First-principles data

- Ba₅O₄(O₂) (Cm): DFT-PBEsol ε_s 31
- K₂Ge₂O₅ (potassium digermanate) (Cc): r2SCAN+rVV10 ρ 3.26 g cm⁻³, ΔE vs. competing phases 37 meV per atom, cohesive energy 4.63 eV atom⁻¹